Compound & Case & Method & Remark & Result \\
\hline
wet-etch step in which HF and H$_{3}$O⁺ in water jointly break the Si-N bond of the SiCN cluster model Si(NH$_{2}$)$_{3}$-N(CH$_{3}$)$_{2}$ & 3 further explicit waters, etchant at 1 mol/L, its parts already together, associative path & r2SCAN-D4/SMD//B3LYP-D4 & this method missed its lab check & complexation free energy at 25 °C (reactant complex minus separated reactants) -60.4 kJ/mol; first transition-state free energy referenced to the reactants at infinite separation (silicon–fluorine bond formation, 25 °C) -49.4 kJ/mol; ΔG of the adduct intermediate with respect to the separate reactants at 25 °C -136.2 kJ/mol; relative free energy of TS2 at 25 °C (Si-N cleavage, separated reactants taken as zero) -88.5 kJ/mol; G(product complex) − G(separated reactants) at 25 °C -221.1 kJ/mol \\
wet chemical oxidation of the Ge-Si bond in SiGe (cluster model Ge(SiH$_{3}$)(OH)$_{2}$-SiH$_{3}$) by HO$_{2}$⁻ in water & 1 further explicit water, etchant at 1 mol/L, multistep oxidation & DLPNO-CCSD(T)/CBS//B3LYP-D4 plus ωB97M-V/SMD solvation & this method missed its lab check; with so few waters the separated reactants lie too high, so the etchant seems too reactive & complexation free energy at 25 °C (reactant complex minus separated reactants) 6.7 kJ/mol; first transition-state free energy referenced to the reactants at infinite separation (silicon–oxygen bond formation, 25 °C) 15.6 kJ/mol; ΔG for forming the first intermediate from the separated reactants at 25 °C, prior to bond cleavage -20.8 kJ/mol; relative Gibbs free energy of intermediate 2 at 25 °C (bond broken and not replaced, separated reactants = 0) -31.2 kJ/mol; Gibbs energy of the third transition state relative to the separated reactants (Ge-O forms and O-O breaks, 25 °C) 1.3 kJ/mol; G(product complex) − G(separated reactants) at 25 °C -470.7 kJ/mol \\
Si-O bond breaking by liquid water in a cluster model of HSQ (SiH(OH)$_{2}$-OSiH$_{3}$) & 3 further explicit waters, in pure water, associative path & PBE0-D3(BJ)/SMD//B3LYP-D4 & this method missed its lab check & complexation free energy at 25 °C (reactant complex minus separated reactants) 7.6 kJ/mol; ΔG of the adduct intermediate with respect to the separate reactants at 25 °C 75.4 kJ/mol; G(product complex) − G(separated reactants) at 25 °C 17.8 kJ/mol \\
reaction in water in which HO$_{2}$⁻ oxidizes the Si-H bond of Si(SiH$_{3}$)(SnH$_{3}$)(OH)-H (a molecular model of SiGeSn) & 3 further explicit waters, etchant at 1 mol/L, multistep oxidation & LC-ωPBE-D3(BJ)/SMD//B3LYP-D4 & this method missed its lab check & complexation free energy at 25 °C (reactant complex minus separated reactants) -5.7 kJ/mol; first transition-state free energy referenced to the reactants at infinite separation (silicon–oxygen bond formation, 25 °C) 26.5 kJ/mol; ΔG of the adduct intermediate with respect to the separate reactants at 25 °C 10.2 kJ/mol; Gibbs energy of the second transition state relative to the separated reactants (H-O forms, Si-H breaks, O-O breaks and 2 H transfers, 25 °C) 88.2 kJ/mol; G(product complex) − G(separated reactants) at 25 °C -448.6 kJ/mol \\
reaction of HF with GeH(OH)$_{2}$–SiH$_{3}$ (model compound for SiGe) that cleaves the Ge–Si linkage in aqueous solution & 3 further explicit waters, etchant at 1 mol/L, associative path & PBE0-D3(BJ)/SMD//B3LYP-D4 & this method missed its lab check & complexation free energy at 25 °C (reactant complex minus separated reactants) 12.7 kJ/mol; ΔG(INT1, adduct) at 25 °C relative to separated reactants 56.9 kJ/mol; relative free energy of TS2 at 25 °C (Ge-Si cleavage, separated reactants taken as zero) 150.9 kJ/mol; ΔG of the second intermediate vs. separated reactants (bond broken, new group bound to the center, 25 °C) 144.1 kJ/mol; G(product complex) − G(separated reactants) at 25 °C -3.0 kJ/mol \\
the aqueous oxidation of the Si-Si bond of Si(SiH3)2(OH)-SiH3 (a cluster model of silicon) by H2O2 with HCl & 3 further explicit waters, etchant at 1 mol/L, its parts already together, multistep oxidation & ωB97M-V/C-PCM//B3LYP-D4 & this method missed its lab check & complexation free energy at 25 °C (reactant complex minus separated reactants) 19.4 kJ/mol; Gibbs free energy of the first transition state (Si-O bond formation and H transfer) relative to the separated reactants at 25 °C 109.0 kJ/mol; ΔG of the adduct intermediate with respect to the separate reactants at 25 °C 109.7 kJ/mol; ΔG(TS2) vs. separated reactants (Si–O forming, Si–Si and O–O breaking, 2 H transfers, 25 °C) 128.3 kJ/mol; G(product complex) − G(separated reactants) at 25 °C -515.6 kJ/mol \\
reaction of HCl with SiF$_{3}$–OSi(OH)$_{3}$ (model compound for SiO$_{2}$) that cleaves the Si–O linkage in aqueous solution & 3 further explicit waters, etchant at 1 mol/L, its parts already together, associative path & LC-ωPBE-D3(BJ)/SMD//B3LYP-D4 & this method missed its lab check & complexation free energy at 25 °C (reactant complex minus separated reactants) 17.4 kJ/mol; Gibbs energy of the first transition state relative to the separated reactants (Si-Cl forms and Si-O forms, 25 °C) 74.0 kJ/mol; ΔG(INT1, adduct) at 25 °C relative to separated reactants 47.7 kJ/mol; ΔG(separated reactants → adduct Int2) at 25 °C 45.3 kJ/mol; relative Gibbs energy of TS3 (Si-O scission, 25 °C, separated reactants = 0) 67.8 kJ/mol; G(product complex) − G(separated reactants) at 25 °C 54.3 kJ/mol \\
the aqueous cleavage of the Si-O bond of Si(OSiH3)F2-OSiH3 (a cluster model of SiO2) by NH2OH (by its O) & 3 further explicit waters, etchant at 1 mol/L, associative path & ωB97M-V/C-PCM//B3LYP-D4 & this method missed its lab check & complexation free energy at 25 °C (reactant complex minus separated reactants) 30.0 kJ/mol; first transition-state free energy referenced to the reactants at infinite separation (silicon–oxygen bond formation, 25 °C) 50.3 kJ/mol; ΔG(INT1, adduct) at 25 °C relative to separated reactants 8.6 kJ/mol; ΔG(separated reactants → transition state 2) for forming the Si–O bond at 25 °C 31.3 kJ/mol; ΔG(separated reactants → adduct Int2) at 25 °C 26.9 kJ/mol; TS3 Gibbs energy vs. free reactants (3 H transfers, 25 °C) 63.0 kJ/mol \\
Ge-H scission by HF (aq., Ge(SiH$_{3}$)(OH)$_{2}$-H cluster for SiGe) & 3 further explicit waters, etchant at 1 mol/L, direct path with no adduct & ωB97M-V/C-PCM//B3LYP-D4 & this method missed its lab check & complexation free energy at 25 °C (reactant complex minus separated reactants) 15.6 kJ/mol; Gibbs energy of the activated complex minus that of the isolated reactants at 25 °C (Ge–F formation and Ge–H rupture with transfer of hydrogen) 110.6 kJ/mol; G(product complex) − G(separated reactants) at 25 °C -19.2 kJ/mol \\
wet-etch step in which aqueous H$_{2}$O$_{2}$ breaks the Zr-O bond of the ZrO$_{2}$ cluster model ZrF$_{3}$-OZr(OH)$_{3}$ while keeping its own O-O bond & 3 further explicit waters, etchant at 1 mol/L, a path on which the metal first binds the new group & LC-ωPBE-D3(BJ)/SMD//B3LYP-D4 & this method missed its lab check; includes the metal's uptake of water; the metal may hold too few waters; forms with a further bridge, which can be much lower, were left out & complexation free energy at 25 °C (reactant complex minus separated reactants) -58.7 kJ/mol; first transition-state free energy referenced to the reactants at infinite separation (zirconium–oxygen bond formation, 25 °C) -29.6 kJ/mol; ΔG(INT1) at 25 °C relative to separated reactants (scissile bond intact, incoming non-water ligand coordinated to the metal) -59.9 kJ/mol; ΔG of TS2 vs. separated reactants (H transfer, 25 °C) -59.1 kJ/mol; G(INT2) − G(separated reactants) at 25 °C (bond intact, new non-aqua ligand on the metal) -91.3 kJ/mol; Gibbs free energy of the third intermediate (bond intact, new non-water ligand on the metal) relative to the separated reactants at 25 °C -94.8 kJ/mol \\
Si(SiH$_{3}$)(SnH$_{3}$)(OH)-SiH$_{3}$/OH⁻ etch reaction (SiGeSn cluster model, Si-Si bond breaking, aqueous) & 3 further explicit waters, etchant at 1 mol/L, associative path & r2SCAN-D4/SMD//B3LYP-D4 & this method missed its lab check & complexation free energy at 25 °C (reactant complex minus separated reactants) -23.8 kJ/mol; Gibbs free energy of the first transition state (Si-O bond formation and H transfer) relative to the separated reactants at 25 °C 29.0 kJ/mol; ΔG(INT1, adduct) at 25 °C relative to separated reactants 28.6 kJ/mol; ΔG of the second intermediate vs. separated reactants (bond broken, new group bound to the center, 25 °C) 5.1 kJ/mol; ΔG(separated reactants → H-transfer TS3) at 25 °C -1.4 kJ/mol; G(product complex) − G(separated reactants) at 25 °C -90.5 kJ/mol \\
the aqueous oxidation of the Si-Si bond of Si(SiH3)(OH)2-SiH3 (a cluster model of silicon) by H2O2 with NH3 & 3 further explicit waters, etchant at 1 mol/L, its parts already together, multistep oxidation & ωB97M-V/C-PCM//B3LYP-D4 & this method missed its lab check & complexation free energy at 25 °C (reactant complex minus separated reactants) 20.0 kJ/mol; first transition-state free energy referenced to the reactants at infinite separation (silicon–oxygen bond formation, 25 °C) 54.6 kJ/mol; ΔG of the adduct intermediate with respect to the separate reactants at 25 °C 25.5 kJ/mol; ΔG‡ of TS2 for Si–O formation with Si–Si cleavage, O–O cleavage and H transfer at 25 °C, measured from the separated reactants 43.4 kJ/mol; G(product complex) − G(separated reactants) at 25 °C -528.1 kJ/mol \\
Si–Ge bond cleavage in SiHF$_{2}$-GeH$_{3}$ (a cluster model of SiGe) by F⁻ in aqueous solution & 3 further explicit waters, etchant at 1 mol/L, associative path & r2SCAN-D4/SMD//B3LYP-D4 & this method missed its lab check & complexation free energy at 25 °C (reactant complex minus separated reactants) 39.8 kJ/mol; ΔG(INT1, adduct) at 25 °C relative to separated reactants -13.9 kJ/mol; ΔG(separated reactants → adduct Int2) at 25 °C 14.4 kJ/mol; relative Gibbs energy of TS3 (Si-Ge scission, 25 °C, separated reactants = 0) 26.7 kJ/mol; relative free energy ΔG of the bond-cleaved intermediate Int3 bearing a new group on the centre at 25 °C (separated reactants taken as zero) 0.4 kJ/mol; G(product complex) − G(separated reactants) at 25 °C -114.2 kJ/mol \\
SiH$_{2}$(OH)-SiF$_{3}$ + HO$_{2}$⁻ reaction in water (Si–Si bond oxidation, silicon cluster model) & 3 further explicit waters, etchant at 1 mol/L, multistep oxidation & PBE0-D3(BJ)/SMD//B3LYP-D4 & this method missed its lab check & complexation free energy at 25 °C (reactant complex minus separated reactants) -23.4 kJ/mol; first transition-state Gibbs energy referenced to infinitely separated reactants (silicon–oxygen bond formation and 3 hydrogen transfers, 25 °C) -12.3 kJ/mol; free energy of the intermediate before bond cleavage with respect to the isolated reactants at 25 °C -58.8 kJ/mol; ΔG(TS2) vs. separated reactants (Si–O forming, Si–Si and O–O breaking, 3 H transfers, 25 °C) -35.6 kJ/mol; G(product complex) − G(separated reactants) at 25 °C -621.2 kJ/mol \\
reaction of HF with SiH(GeH$_{3}$)(OH)–GeH$_{3}$ (model compound for SiGe) that cleaves the Si–Ge linkage in aqueous solution & 3 further explicit waters, etchant at 1 mol/L, associative path & PBE0-D3(BJ)/SMD//B3LYP-D4 & this method missed its lab check & complexation free energy at 25 °C (reactant complex minus separated reactants) 12.1 kJ/mol; first transition-state Gibbs energy referenced to infinitely separated reactants (silicon–fluorine bond formation and 2 hydrogen transfers, 25 °C) 58.0 kJ/mol; ΔG(INT1, adduct) at 25 °C relative to separated reactants 53.1 kJ/mol; relative free energy of TS2 at 25 °C (Si-Ge cleavage, separated reactants taken as zero) 70.9 kJ/mol; ΔG of the second intermediate vs. separated reactants (bond broken, new group bound to the center, 25 °C) 58.0 kJ/mol; G(product complex) − G(separated reactants) at 25 °C -63.1 kJ/mol \\
aqueous cleavage of the Si-O bond of Si(OH)2-O in the ring Si(OH)2O(Si(OH)2O)2 (a cluster model of strained SiO2) by HF & 3 further explicit waters, etchant at 1 mol/L, associative path & ωB97M-V/SMD//B3LYP-D4 & this method missed its lab check & complexation free energy at 25 °C (reactant complex minus separated reactants) 10.2 kJ/mol; Gibbs free energy of the first transition state (Si-F bond formation and H transfer) relative to the separated reactants at 25 °C 45.8 kJ/mol; ΔG of the adduct intermediate with respect to the separate reactants at 25 °C 36.3 kJ/mol; ΔG$_{TS2}$ (Si-O breaking + H transfer, T = 25 °C, relative to the free reactants) 40.8 kJ/mol; G(product complex) − G(separated reactants) at 25 °C -0.9 kJ/mol \\
oxidative attack of H$_{2}$O$_{2}$ on the Ge–Si bond of the GeF$_{3}$–SiH$_{3}$ cluster model of SiGe in water & 3 further explicit waters, etchant at 1 mol/L, multistep oxidation & ωB97M-V/C-PCM//B3LYP-D4 & this method missed its lab check & complexation free energy at 25 °C (reactant complex minus separated reactants) 18.6 kJ/mol; G(intermediate) − G(separated reactants) at 25 °C (bond cleaved, no new bond in its place) -52.8 kJ/mol; Gibbs energy of the second transition state relative to the separated reactants (Ge-O forms, O-O breaks and H transfer, 25 °C) 13.2 kJ/mol; G(product complex) − G(separated reactants) at 25 °C -442.0 kJ/mol \\
the aqueous cleavage of the V-O bond of VO(OH)2-OVO(OH)2 (a cluster model of V2O5) by HCl & 3 further explicit waters, etchant at 1 mol/L, its parts already together, a path on which the metal first binds the new group & ωB97M-V/SMD//B3LYP-D4 & this method missed its lab check; includes the metal's uptake of water; the metal may hold too few waters; forms with a further bridge, which can be much lower, were left out & complexation free energy at 25 °C (reactant complex minus separated reactants) 20.5 kJ/mol; Gibbs free energy of the first transition state (V-Cl bond formation and H transfer) relative to the separated reactants at 25 °C 54.6 kJ/mol; relative free energy of the pre-cleavage intermediate carrying a new non-aqua ligand on the metal (25 °C, sum of isolated reactants set to zero) 32.4 kJ/mol; relative free energy of TS2 at 25 °C (V-O cleavage, separated reactants taken as zero) 44.3 kJ/mol; G(product complex) − G(separated reactants) at 25 °C 23.2 kJ/mol \\
HF-induced splitting of the Si–N bond in a water-solvated silicon nitride cluster (SiF$_{3}$-NHSiH$_{3}$) & 3 further explicit waters, etchant at 1 mol/L, associative path & ωB97M-V/C-PCM//B3LYP-D4 & this method missed its lab check & complexation free energy at 25 °C (reactant complex minus separated reactants) 31.7 kJ/mol; first transition-state Gibbs energy referenced to infinitely separated reactants (silicon–fluorine bond formation and 2 hydrogen transfers, 25 °C) 37.8 kJ/mol; ΔG(INT1, adduct) at 25 °C relative to separated reactants 13.0 kJ/mol; Gibbs free energy of TS2 (2 H transfers) relative to the separated reactants at 25 °C 9.6 kJ/mol; ΔG(separated reactants → adduct Int2) at 25 °C -21.3 kJ/mol; free energy of the Si–O bond-forming transition state TS3 relative to the isolated reactants at 25 °C -10.3 kJ/mol \\
the aqueous cleavage of the Si-N bond of Si(OH)-NH at a corner of the cage Si4(NH)6, whose other corners bear H (a cluster model of silicon nitride) by HF with H3O⁺ & 3 further explicit waters, etchant at 1 mol/L, its parts already together, direct path with no adduct & ωB97M-V/C-PCM//B3LYP-D4 & this method missed its lab check & complexation free energy at 25 °C (reactant complex minus separated reactants) -35.6 kJ/mol; free energy of activation (ΔG‡) measured from the separate reactants for replacing the Si-N bond with Si-F at 25 °C -21.5 kJ/mol; G(product complex) − G(separated reactants) at 25 °C -162.9 kJ/mol \\
aqueous cleavage of the Si-C bond of Si(OH)3-CH2SiH3 (a cluster model of SiC or SiCO) by OH⁻ with N(CH3)4⁺ & 3 further explicit waters, etchant at 1 mol/L, its parts already together, associative path & ωB97M-V/C-PCM//B3LYP-D4 & this method missed its lab check & complexation free energy at 25 °C (reactant complex minus separated reactants) -21.3 kJ/mol; first transition-state free energy referenced to the reactants at infinite separation (silicon–oxygen bond formation, 25 °C) 32.1 kJ/mol; ΔG of the adduct intermediate with respect to the separate reactants at 25 °C 11.0 kJ/mol; Gibbs free energy change ΔG on going from the separated reactants to the second TS (Si–C scission and hydrogen transfer) at 25 °C 80.6 kJ/mol; G(product complex) − G(separated reactants) at 25 °C -97.8 kJ/mol \\
aqueous cleavage of the In-O bond of In(OH)2(H2O)-OZn(OH)(H2O)2 (a cluster model of an oxide of In, Ga, Zn or Sn, such as IGZO or ITO) by HF & 3 further explicit waters, etchant at 1 mol/L, a path on which the metal first binds the new group & ωB97M-V/C-PCM//B3LYP-D4 & this method missed its lab check; includes the metal's uptake of water; the metal may hold too few waters; forms with a further bridge, which can be much lower, were left out & complexation free energy at 25 °C (reactant complex minus separated reactants) -43.2 kJ/mol; first transition-state free energy referenced to the reactants at infinite separation (indium–fluorine bond formation, 25 °C) -0.8 kJ/mol; ΔG(INT1) at 25 °C relative to separated reactants (scissile bond intact, incoming non-water ligand coordinated to the metal) -56.0 kJ/mol; Gibbs free energy of TS2 (2 H transfers) relative to the separated reactants at 25 °C -11.6 kJ/mol; G(INT2) − G(separated reactants) at 25 °C (bond intact, new non-aqua ligand on the metal) -18.9 kJ/mol; relative Gibbs energy of TS3 (In-O scission, 25 °C, separated reactants = 0) -10.4 kJ/mol \\
aqueous cleavage of the Ge-O bond of Ge(OH)3-OSiH3 (a cluster model of SiGe's oxide) by H2O2 (keeping its O-O bond) & 3 further explicit waters, etchant at 1 mol/L, associative path & LC-ωPBE-D3(BJ)/SMD//B3LYP-D4 & this method missed its lab check & complexation free energy at 25 °C (reactant complex minus separated reactants) 24.9 kJ/mol; Gibbs free energy of the first transition state (Ge-O bond formation and H transfer) relative to the separated reactants at 25 °C 54.9 kJ/mol; ΔG of the adduct intermediate with respect to the separate reactants at 25 °C 53.1 kJ/mol; ΔG$_{TS2}$ (Ge-O breaking + H transfer, T = 25 °C, relative to the free reactants) 76.1 kJ/mol; G(product complex) − G(separated reactants) at 25 °C 45.2 kJ/mol \\
the aqueous cleavage of the Si-N bond of Si(NH2)3-N(SiH3)2 (a cluster model of silicon nitride) by H2F3⁻ & 3 further explicit waters, etchant at 1 mol/L, associative path & ωB97M-V/C-PCM//B3LYP-D4 & this method missed its lab check & complexation free energy at 25 °C (reactant complex minus separated reactants) 15.8 kJ/mol; first transition-state free energy referenced to the reactants at infinite separation (silicon–fluorine bond formation, 25 °C) 40.3 kJ/mol; ΔG(INT1, adduct) at 25 °C relative to separated reactants -19.4 kJ/mol; ΔG(separated reactants → adduct Int2) at 25 °C 29.8 kJ/mol; relative Gibbs energy of TS3 (Si-N scission, 25 °C, separated reactants = 0) 35.2 kJ/mol; G(product complex) − G(separated reactants) at 25 °C -60.2 kJ/mol \\
oxidation of the Si-Ge bond in the SiGe cluster model SiH(GeH$_{3}$)(OH)-GeH$_{3}$ by aqueous peracetic acid & 3 further explicit waters, etchant at 1 mol/L, multistep oxidation & ωB97M-V/C-PCM//B3LYP-D4 & this method missed its lab check & complexation free energy at 25 °C (reactant complex minus separated reactants) 23.1 kJ/mol; ΔG(INT1, adduct) at 25 °C relative to separated reactants 76.1 kJ/mol; ΔG(separated reactants → adduct Int2) at 25 °C 33.0 kJ/mol; Gibbs energy of the third transition state relative to the separated reactants (Si-O forms, Ge-O forms, Si-Ge breaks and O-O breaks, 25 °C) 85.5 kJ/mol; G(product complex) − G(separated reactants) at 25 °C -432.2 kJ/mol \\
Si–H bond-breaking reaction of Si(GeH$_{3}$)(SiH$_{3}$)(OH)–H, a cluster model for SiGe, with HF$_{2}$⁻(aq) & 3 further explicit waters, etchant at 1 mol/L, associative path & LC-ωPBE-D3(BJ)/SMD//B3LYP-D4 & this method missed its lab check & complexation free energy at 25 °C (reactant complex minus separated reactants) 21.3 kJ/mol; first transition-state free energy referenced to the reactants at infinite separation (silicon–fluorine bond formation, 25 °C) 55.7 kJ/mol; ΔG of the adduct intermediate with respect to the separate reactants at 25 °C 39.2 kJ/mol; free energy of the second transition state (Si–H bond breaking and hydrogen transfer) with respect to the isolated reactants at 25 °C 61.0 kJ/mol; G(product complex) − G(separated reactants) at 25 °C -57.1 kJ/mol \\
Si–C bond-breaking reaction of Si(CH$_{2}$SiH$_{3}$)$_{2}$(OH)-CH$_{2}$SiH$_{3}$ (a cluster modeling SiC or SiCO) with F⁻ in water & 3 further explicit waters, etchant at 1 mol/L, associative path & LC-ωPBE-D3(BJ)/SMD//B3LYP-D4 & this method missed its lab check & complexation free energy at 25 °C (reactant complex minus separated reactants) 25.3 kJ/mol; ΔG of the adduct intermediate with respect to the separate reactants at 25 °C 76.6 kJ/mol; Gibbs free energy change ΔG on going from the separated reactants to the second TS (Si–C scission and hydrogen transfer) at 25 °C 167.2 kJ/mol; G(product complex) − G(separated reactants) at 25 °C -27.2 kJ/mol \\
Si(GeH$_{3}$)$_{2}$(OH)-SiH$_{3}$/HF$_{2}$⁻ etch reaction (SiGe cluster model, Si-Si bond breaking, aqueous) & 3 further explicit waters, etchant at 1 mol/L, associative path & PBE0-D3(BJ)/SMD//B3LYP-D4 & this method missed its lab check & complexation free energy at 25 °C (reactant complex minus separated reactants) 17.0 kJ/mol; first transition-state Gibbs energy referenced to infinitely separated reactants (silicon–fluorine bond formation and 2 hydrogen transfers, 25 °C) 58.3 kJ/mol; ΔG(INT1, adduct) at 25 °C relative to separated reactants 43.5 kJ/mol; Gibbs free energy of TS2 (Si–Si bond cleavage) relative to the separated reactants at 25 °C 80.6 kJ/mol; ΔG of the second intermediate vs. separated reactants (bond broken, new group bound to the center, 25 °C) 73.7 kJ/mol; G(product complex) − G(separated reactants) at 25 °C -59.9 kJ/mol \\
the aqueous cleavage of the Si-Si bond of Si(SiH3)2(OH)-SiH3 (a cluster model of silicon) by HF with acetic acid & 3 further explicit waters, etchant at 1 mol/L, its parts already together, associative path & ωB97M-V/C-PCM//B3LYP-D4 & this method missed its lab check & complexation free energy at 25 °C (reactant complex minus separated reactants) 33.2 kJ/mol; first transition-state free energy referenced to the reactants at infinite separation (silicon–fluorine bond formation, 25 °C) 77.8 kJ/mol; ΔG of the adduct intermediate with respect to the separate reactants at 25 °C 66.7 kJ/mol; G$_{rel}$(TS2) for Si-Si scission and H transfer (T = 25 °C, isolated reactants = 0) 95.4 kJ/mol; G(product complex) − G(separated reactants) at 25 °C -81.1 kJ/mol \\
aqueous oxidation of the Si-Si bond of SiH(OSiH3)(SiH3)-SiH3 (a cluster model of silicon's native oxide) by peracetic acid & 3 further explicit waters, etchant at 1 mol/L, multistep oxidation & LC-ωPBE-D3(BJ)/SMD//B3LYP-D4 & this method missed its lab check & complexation free energy at 25 °C (reactant complex minus separated reactants) 24.1 kJ/mol; first transition-state Gibbs energy referenced to infinitely separated reactants (silicon–oxygen bond formation and 2 hydrogen transfers, 25 °C) 65.7 kJ/mol; ΔG of the adduct intermediate with respect to the separate reactants at 25 °C 59.9 kJ/mol; relative Gibbs energy of TS2 at 25 °C (forming Si–O, breaking Si–Si and O–O, separated reactants = 0) 105.0 kJ/mol; G(product complex) − G(separated reactants) at 25 °C -495.2 kJ/mol \\
Si nitride Si-N bond cleavage by F⁻ (Si(NHSiH$_{3}$)$_{2}$(OH)-NHSiH$_{3}$ cluster, water as solvent) & 3 further explicit waters, etchant at 1 mol/L, associative path & PBE0-D3(BJ)/SMD//B3LYP-D4 & this method missed its lab check & complexation free energy at 25 °C (reactant complex minus separated reactants) 21.5 kJ/mol; first transition-state free energy referenced to the reactants at infinite separation (silicon–fluorine bond formation, 25 °C) 53.4 kJ/mol; ΔG(INT1, adduct) at 25 °C relative to separated reactants 36.1 kJ/mol; ΔG(separated reactants → adduct Int2) at 25 °C 69.1 kJ/mol; G(product complex) − G(separated reactants) at 25 °C 6.9 kJ/mol \\
aqueous oxidation of the Si-Si bond of Si(OH)-Si under the dimer of a nine-atom cage cut from Si(100) and capped with H (a cluster model of silicon) by H2O2 & 3 further explicit waters, etchant at 1 mol/L, multistep oxidation & r2SCAN-D4/SMD//B3LYP-D4 & this method missed its lab check & complexation free energy at 25 °C (reactant complex minus separated reactants) 17.0 kJ/mol; Gibbs free energy of the first transition state (Si-O bond formation and H transfer) relative to the separated reactants at 25 °C 60.6 kJ/mol; ΔG of the adduct intermediate with respect to the separate reactants at 25 °C 56.6 kJ/mol; ΔG(TS2) vs. separated reactants (Si–O forming, Si–Si and O–O breaking, 3 H transfers, 25 °C) 52.4 kJ/mol; G(product complex) − G(separated reactants) at 25 °C -483.1 kJ/mol \\